Computed values

Within r²SCAN+rVV10 with HSE06 band edges, Zr on Ge's site in cristobalite-like GeSe2 (I-42d) (in the growth that favours it most, with chemical potentials relative to the elements of -4.19 eV for Zr and -0.37 eV for Ge) (remark: not checked against measurements) is found to have a formation energy with Fermi level at valence band top (charge +2) of 1.68 eV, a formation energy with Fermi level at valence band top (charge 0) of 1.49 eV, a formation energy with Fermi level at valence band top (charge -1) of 3.38 eV, a formation energy with Fermi level at valence band top (charge -2) of 4.94 eV, a formation energy with Fermi level at valence band top (charge -3) of 7.48 eV and a formation energy with Fermi level in mid gap of 1.49 eV. Within DFT-PBEsol, Ta at the [1-100](11-22) STGB in hcp Ru (tilt axis [1-100], boundary plane (11-22)) (1 solute atom per 0.95 nm²) (remark: the same calculation in r2SCAN missed its lab check) is found to have a segregation energy from a substitutional site in bulk Ru (negative if bound) (most stable site) of -0.37 eV. Within r²SCAN+rVV10, initially bare TiN(111), ending in Ti, after replacing 6.5 N per nm² by 3 Cl each (periodic surface cell, 0.93 nm² in area) (remark: a rebuilt layer, which a real surface needn't reach; from a provisional projection; r2SCAN+rVV10's magnetism here may be an artefact; the slab may be too thin) is found to have a mean Cl-Ti ICOHP (added Cl bonded to 3 Ti) of -2.35 eV and a mean Cl-Ti bond order ICOBI (added Cl bonded to 3 Ti) of 0.35. Within rev-vdW-DF2//r²SCAN+rVV10, the reaction OH(surface) + 1/2 Cl2(g) → Cl(surface) + 1/2 O2(g) + 1/2 H2(g) on OH-covered anatase TiO2(001) with 4.7 nm⁻² on-top OH, after one-for-one Cl-for-OH exchange of 0.8 OH nm⁻² (periodic surface cell, 1.28 nm² in area) (remark: not checked against measurements; a rebuilt layer, which a real surface needn't reach) is found to have a mean reaction energy (from zero up to this coverage) of 1.48 eV. Within CCSD(T)//ωB97X-D3(BJ), gaseous BMeI2 (name: diiodo(methyl)borane) (remark: not checked against measurements) is found to have an adiabatic ionization energy (the cation is rearranged) of 9.13 eV, a vertical electron affinity of 0.30 eV, an adiabatic electron affinity of 0.80 eV and an anion vertical detachment energy of 1.59 eV. Within DFT-HSE06, Ca on Si's site in 4H-SiC (P63mc) (on the quasi-cubic site of Si, net spin 1 μB at charge +1 and 2 μB at charge 0) (remark: the spin is unsure; may be a broken-symmetry spin state; such barriers missed their lab check, and real ones can be far lower) is found to have a Marcus capture barrier (hole capture at charge 0) of 0.05 eV. Within harmonic transition-state theory on optB88-vdW//rev-vdW-DF2, the reaction CH2C(CH)CH* → CH2CCH* + CH* on Ru/Si-terminated CsCl-type RuSi(110) (remark: the same calculation in rev-vdW-DF2 missed its lab check on barriers) is found to have a log10 of the forward rate constant in s⁻¹ (200 °C) of 2.4, a log10 of the forward rate constant in s⁻¹ (300 °C) of 4.3, a log10 of the forward rate constant in s⁻¹ (400 °C) of 5.7 and a log10 of the backward rate constant in s⁻¹ (300 °C, per site at unit coverages) of 4.9. Within transition-state theory on ωB97M-V//r²SCAN+rVV10, the ligand transfer O* + MoF6 → O-MoF5* + F*, which hands F to a top Mo atom (originally bonded to 6 O) on clean (010)-oriented α-MoO3 slab (periodic surface cell, 1.29 nm² in area) (remark: not checked against measurements; a higher saddle may lie on the way; a lower path may exist; the slab may be too thin) is found to have a log10 of the rate of crossing the barrier in s⁻¹ (from the gas at 1 Torr, per free site, 150 °C) of -10.1, a log10 of the rate of crossing the barrier in s⁻¹ (from the gas at 1 Torr, per free site, 250 °C) of -8.1, a log10 of the rate of crossing the barrier in s⁻¹ (from the gas at 1 Torr, per free site, 350 °C) of -6.6, a log10 of the rate constant of crossing the barrier in s⁻¹ (from the adsorbed state, 150 °C) of -3.0, a log10 of the rate constant of crossing the barrier in s⁻¹ (from the adsorbed state, 250 °C) of -0.2 and a log10 of the rate constant of crossing the barrier in s⁻¹ (from the adsorbed state, 350 °C) of 1.6. Within DD-RSH-CAM, As on Ta's site in B-Ta2O5 (C2/c) is found to have a distance from the As atom to its nearest neighbour, O (charge -2) of 1.75 Å and a displacement of the As atom from the lattice site (charge -2) of 0.30 Å. Within HSE06 ΔSCF on r²SCAN+rVV10 geometries, a surface O atom (bonded to 2 Zr; 0.2 Å below the surface's top heavy atom; one of 4 alike) of ZrO2(001) (monoclinic, fluorinated, bridging F: 7.5 nm⁻²) (remark: its lab check passed, but had no case like this) is found to have a core-level O 1s binding energy (from the vacuum level, calibrated to one measured line) of 535.61 eV and a core-level O 1s binding-energy shift (relative to the substrate's own line) of -0.57 eV. HCHO adsorbed on Ni-terminated δ-Ni2Si(100) (axes b < a < c) was studied in detailed balance with unit sticking on r²SCAN+rVV10//rev-vdW-DF2 (remark: the same calculation in rev-vdW-DF2 missed its lab check on binding energies), where its log10 of the desorption rate constant in s⁻¹ (200 °C) equals 3.8, its log10 of the desorption rate constant in s⁻¹ (300 °C) equals 6.0 and its log10 of the desorption rate constant in s⁻¹ (400 °C) equals 7.6. Within r²SCAN ΔSCF, a Zn atom (neighbours O at 1.88, 1.90 and 1.91 Å; nearest metal Zn at 2.79 Å; 2.65 Å from the defect) at an O vacancy (charge +2; the missing O was bonded to 1 In, 1 Ga and 1 Zn; nearest metals In at 2.2 Å, Zn at 2.7 Å, Ga at 2.8 Å, Zn at 3.0 Å and Zn at 3.2 Å) in a-InGaZnO4 (low density, 5.24 g/cc) (remark: not checked against measurements; a learned potential made the glass; without the cell's charged background, about 0.2 eV higher per unit of positive charge) is found to have a core-level Zn 2p binding-energy shift (relative to its element's mean in the defect-free film) of 0.24 eV. SOCl2 on mono-H-terminated Si(100)-(2×1), both dimer atoms carrying one H each (coverage 0.85 per nm², reacted: split into SOCl (on Si) and Cl (on Si), 1 S-Cl bond opened) was studied in r²SCAN+rVV10 (remark: not checked against measurements; other products may be lower), where its reactive adsorption energy from the gas (negative if exothermic) equals -1.83 eV. an interstitial O2 molecule in amorphous In-Zn oxide (In:Zn = 5:1) (at a site beside a void where it rests at charge 0 as a triplet O2 molecule, with O bonded to In at 2.37 Å, In at 2.44 Å, and O bonded to no metal, Fermi level at the conduction band minimum, against O2 gas) was studied in HISS (remark: a learned potential made the glass; not checked against measurements, and a related check on crystals missed; without dispersion; one site in one model), where its formation energy (charge 0) equals 1.17 eV and its formation energy (charge -2) equals 0.20 eV. the gas-phase protolysis Ru(C2H5)Cp(CO)2 + HN(CH3)2 → Ru(N(CH3)2)Cp(CO)2 + C2H6 was studied in transition-state theory with Eckart tunneling on r²SCAN-D4//ωB97X-D3(BJ) (remark: the same calculation in ωB97M-V missed its lab check on rates), where its log10 of the rate constant in cm³ molecule⁻¹ s⁻¹ (100 °C, high-pressure limit) equals -41.9, its log10 of the rate constant in cm³ molecule⁻¹ s⁻¹ (200 °C, high-pressure limit) equals -36.5, its log10 of the rate constant in cm³ molecule⁻¹ s⁻¹ (300 °C, high-pressure limit) equals -32.7 and its log10 of the rate constant in cm³ molecule⁻¹ s⁻¹ (400 °C, high-pressure limit) equals -30.1. Arsenic on a lattice site (As_Mo) in molybdenum (Mo) (Im-3m) was studied in PBEsol + defect scattering theory, where its residual resistivity in the dilute limit equals 6.39 μΩ cm per at.%. Within PBE0-D3(BJ)//ωB97X-D3(BJ), the gas-phase dissociative ionization e⁻ + NH2OH → NH2 + OH⁺ + 2 e⁻ (parent molecule: hydroxylamine) is found to have a thermochemical threshold energy at 0 K of 15.55 eV. Within ωB97M-V//ωB97X-D3(BJ), the gas-phase dissociative ionization e⁻ + nPrCOOH → CH3CH2CH2CO + OH⁺ + 2 e⁻ (parent molecule: butyric acid) is found to have a thermochemical threshold energy at 0 K of 17.63 eV. w-ZnO:Ca with Ca at 16.7% of cation sites (fully relaxed, single Zn40Ca8O48 SQS, single domain) was studied in DFT-PBEsol (remark: the same calculation in r2SCAN+rVV10 missed its lab check), where its piezoelectric constant d33 equals 22.5 pm/V, its piezoelectric constant d31 equals -10.1 pm/V, its piezoelectric constant d15 equals -13.2 pm/V and its piezoelectric constant d33,f of a clamped film (along c) equals 9.43 pm/V. Within ωB97M(2)//PBE0-D3(BJ), the gas-phase reaction BCl2(NMe2) → BCl(NMe2) + Cl (remark: not checked against measurements) is found to have a bond dissociation enthalpy at 298 K of 503.6 kJ/mol. Within DFT-HSE06, Al on Hf's site next to a vacancy of O in HfZrO4 (Pc) (polar orthorhombic phase, Hf and Zr in alternate (001) planes, charge 0, spin 1/2, on the O site with 2 Hf and 2 Zr at a mean 2.19 Å, about C1 symmetry, nucleus: Al with 6 O at 1.90 to 2.14 Å, part of the defect, 3.79 Å from the atom with the most spin) (remark: the isotropic part lacks core polarization) is found to have an isotropic ²⁷Al hyperfine coupling a of 0.08 MHz and an axial ²⁷Al hyperfine coupling b (A∥ = a + 2b) of 0.37 MHz. Within transition-state theory on ωB97M-V//r²SCAN+rVV10, the reaction O-H* + ZrCp(NMe2)3 → O-Zr(C5H5)(NMe2)2* + HNMe2 (ZrCp(NMe2)3 = (cyclopentadienyl)tris(dimethylamido)zirconium) on amorphous HfO2 with 6.7 OH/nm² (1.19 nm² supercell, gas pressure 10 Pa) (remark: r2SCAN+rVV10 missed its lab check on sticking probabilities; an upper limit; no saddle was found; one patch of a glass that a learned potential made) is found to have a log10 of the reaction probability per collision (250 °C) of 0.0. Within HSE06 on r²SCAN geometries, an In atom (bonded to 6 O; 3.80 Å from the defect) at interstitial H (charge -1; as a hydroxyl; nearest metals In at 2.7 Å, In at 2.8 Å, In at 2.9 Å, Ga at 2.9 Å and Zn at 3.1 Å) in amorphous In-Ga-Zn-O (In:Ga:Zn = 3:1:1) (remark: such values missed their lab check, which had only other elements; a learned potential made the glass; it may ionize in a larger cell; metals trap two of the electrons, and in HSE06 such forms are almost never as stable as charge +1; includes a lasting rearrangement of the glass) is found to have a quadrupole coupling C_Q of ¹¹⁵In of 226 MHz. Within BEEF-vdW on rescaled rev-vdW-DF2 geometries, inward diffusion of H at the Si-terminated tetragonal MoSi2(112) surface (the most weakly bound atom of an adsorbed layer of 9.7 H atoms/nm² (8 per cell), with the others left on the surface, from its most stable site up to 2.15 Å deep to that 2.15 to 4.3 Å deep) (remark: not checked against measurements) is found to have an overall barrier (without zero-point energy) of 0.31 eV.